Simulation summary

1. amorphous phase of In-Ga-Zn-O with 5:1:6 cation stoichiometry, Ga atom (neighbours O at 1.77, 1.82 and 1.83 Å; H at 1.67 Å; nearest metal Zn at 2.86 Å; 1.67 Å from the defect) at an O vacancy holding one H (charge -1; as H on metal; the missing O was bonded to 1 In, 1 Ga and 2 Zn; nearest metals Zn at 1.9 Å, Ga at 1.9 Å, In at 2.2 Å, Zn at 2.3 Å and Zn at 3.4 Å): r2SCAN ΔSCF (remark: not checked against measurements; a learned potential made the glass; it may ionize in a larger cell; metals trap two of the electrons, and in HSE06 such forms are almost never as stable as charge +1; without the cell's charged background, about 0.2 eV higher per unit of positive charge) Ga 2p XPS binding energy shift vs. the mean over Ga atoms in the defect-free film -0.14 eV